Crystal  Symmetry  Functional  K0 [GPa]
ThSiSe  I4/mmm  r2SCAN  95
LaRhO3  Pnma  PBEsol  195
lithium zinc oxide Li₆ZnO₄  Cmcm  r2SCAN  89
Zr2BeGe2SiSe  P4/nmm  r2SCAN  117
sodium copper hafnium selenide NaCuHfSe₃  Pnma  r2SCAN  39
InGa3O6  Cm  r²SCAN+rVV10  65
lanthanum ruthenium silicide LaRu₂Si₂  I4/mmm  r2SCAN  126
CoBO3  R-3c  r2SCAN  243
CdInAlGeP4  I-4  r2SCAN  77
lithium titanium vanadium nitride LiTiV₂N₄  Cmmm  PBEsol  266
KNa₃GeNb₂TeO₁₂  C2/m  r2SCAN  127
intermetallic AcZr₃₅  P-6m2  r2SCAN  91